| formula | space group | theory | Tm–S nearest-neighbor distance [Å] | Ho–S nearest-neighbor distance [Å] | Tl–S nearest-neighbor distance [Å] |
|---|---|---|---|---|---|
| Tl$_{4}$HoTm$_{3}$S$_{8}$ | R$\bar{3}$m | r2SCAN+rVV10 | 2.70 | 2.72 | 3.19 |